DFT results

## amorphous Al2O3 on monolayer MoS2, O dangling bond (backed by one Al) (charge -1; 1.3 Å into the amorphous Al2O3 from the interface; nearest its centre are O at 0.0 Å, Al at 1.7 Å and Al at 1.9 Å) in a stack
PBEsol on HSE06+D3(BJ) geometries results
remark: atoms' shifts narrowly missed their lab check; one small model of the interface
initial-state O 1s binding energy shift due to the defect, for a single atom 3.1 Å from the defect centre: -0.44 eV
initial-state S 2p binding energy shift due to the defect, for a single atom 3.2 Å from the defect centre: -0.24 eV
initial-state O 1s binding energy shift due to the defect, for a single atom 3.2 Å from the defect centre: -0.14 eV
initial-state S 2p binding energy shift due to the defect, for a single atom 3.3 Å from the defect centre: -0.30 eV
initial-state Al 2p binding energy shift due to the defect, for a single atom 3.3 Å from the defect centre: -0.40 eV
initial-state S 2p binding energy shift due to the defect, for a single atom 3.5 Å from the defect centre: -0.21 eV